Calculated properties

Q: What does r2SCAN+rVV10 give for F5H4K in C2/m?
A: The ΔEf is -2.0 eV/atom.

Task: estimate the r²SCAN result for Ge2HfNb2 in P4/mbm.
Answer: ΔEf -0.6 eV/atom

Task: estimate the r²SCAN result for B7Mg2Ni20 in Fm-3m.
Answer: ΔEf -0.2 eV/atom

Task: estimate the r2SCAN+rVV10 result for AgBiP2Se6 in P-31c.
Answer: ΔEf -0.2 eV/atom

Q: What does r2SCAN+U give for Cr2O5 in I2_13?
A: The ΔEf is -1.6 eV/atom.

Task: estimate the r2SCAN+U result for F11Mn3Rb4 in P4mm.
Answer: ΔEf -3.0 eV/atom

Q: What does GGA-PBE give for F6K2NiPd in I4/m?
A: The ΔEf is -2.0 eV/atom.

Q: What does r2SCAN+rVV10 give for Be2I3Cl in C2?
A: The ΔEf is -0.9 eV/atom.

Task: estimate the HSE result for Ba18Dy7Ga5O36 in Amm2.
Answer: ΔEf -2.8 eV/atom

Task: estimate the r²SCAN result for Lu3BiO6 in Cmc21.
Answer: ΔEf -3.1 eV/atom

Task: estimate the PBE0 result for MgHfO3 in R32.
Answer: ΔEf -3.3 eV/atom

Q: What does r2SCAN+rVV10 give for CdP2 in I4_122?
A: The ΔEf is -0.2 eV/atom.